We ran PW91 on neutral V_S in Nb2SC MAX phase (space group P6_3/mmc) (32-atom cell, μ_i = μ_i(pure element)) (remark: doubtful: it includes the strain energy of another functional's geometry) and found that its formation enthalpy is 2.17 eV.

When neutral V_Ge in germanium disulphide (space group I-42d) (24-atom simulation cell, Ge-rich chemical potentials) is calculated with PET-OMat-S (machine-learned potential), the formation enthalpy is 3.32 eV.